Computed values

gaseous Ru(NH2)2Cl2
functional: PW6B95-D3(BJ)//ωB97X-D3(BJ)
relative energy of the triplet state (singlet taken as zero): 32.4 kJ mol⁻¹

gaseous Mo(N(CH3)2)3(CH3)
functional: r2SCAN-D4//ωB97X-D3(BJ)
remark: a ground state's spin is unsure
relative energy of the triplet state (singlet taken as zero): -7.7 kJ mol⁻¹

gaseous Pt(NH2)4F2
functional: PBE0-D3(BJ)//ωB97X-D3(BJ)
remark: spin-contaminated
relative energy of the triplet state (singlet taken as zero): 19.3 kJ mol⁻¹